DFT results

## titanium orthosilicate (space group P3̄m1)
PBEsol results
lowest q = 0 optical phonon frequency ν_opt (minus sign if imaginary): -160.9 cm^-1

## Cd₂PCl (space group R3̄m)
r²SCAN results
volume per atom: 22.5 Å³/atom

## Al2PAs (space group R3m)
LDA results
volume per atom: 21.1 Å³/atom

## InS (space group I4/mcm)
PBEsol results
lowest q = 0 optical phonon frequency ν_opt (minus sign if imaginary): -44.30 cm^-1

## SnPtS₂Se₂, two-dimensional (2D) nanosheet, under an in-plane biaxial strain of +2.4%
PW91 results
valence band maximum below the vacuum level: 5.72 eV

## C40 VSi2 (space group P6422), -3% uniaxial strain along [11-20]
LDA results
DOS within ~0.2 eV of EF: 0.587 states/eV per atom

## Ag₃Cd (space group P6₃/mmc)
revPBE+D3(BJ) results
volume per atom: 17.2 Å³/atom

## RbY₂CuS₄ (space group Cmcm)
PBE results
electron effective mass: 0.71 m₀

## Y₃Al₂InN₆ (space group P31m)
LAK results
volume per atom: 15.3 Å³/atom

## Ba₂MgB₆O₁₂ (space group R3̄), at a pressure of 1.5 GPa
HSE06@PBE results
computed smallest direct gap: 7.442 eV

## PtSSe, two-dimensional (2D) nanosheet
HSE03 results
remark: doubtful
CBM depth below vacuum: 4.72 eV

## Cu₃Co (space group Imm2)
PBEsol results
DOS within ~0.2 eV of EF: 0.775 states/eV per atom
average vF: 3.047 10⁵ m/s
spin polarisation of the electronic states near the Fermi level: -47.40 %
largest single-site spin moment (m_max): 1.275 μ_B

## HfZrGe₂O₈ (space group I4̄), (001)-plane biaxial strain: -3%
HSE06@PBE results
computed VBM–CBM gap: 6.24 eV

## HfSnS₃Se (space group Cm), (001)-plane biaxial strain: +1%
rev-vdW-DF2 results
energy relative to the unstrained structure: 1.309 meV atom⁻¹
mean biaxial stress (tension positive): 0.868 GPa

## CaHg2ZrS4 (space group Pc)
PBE results
remark: doubtful: it includes the strain energy of another functional's geometry
heat of formation: -1.01 eV atom⁻¹

## HfZrP₂ICl, two-dimensional (2D) nanosheet
rev-vdW-DF2 results
valence band maximum below the vacuum level: 5.73 eV